First-principles data

diamond cubic Si [Fd-3m], interstitial Fe, charge +1, spin 3/2, about C3v symmetry, nucleus: Si with 4 Si at 2.35 to 2.36 Å, 4.53 Å from the atom with the most spin, mean of 3 alike | DD-PBE0 on HSE06 geometries | N↑ − N↓ in the atom's Voronoi cell 0.005 electrons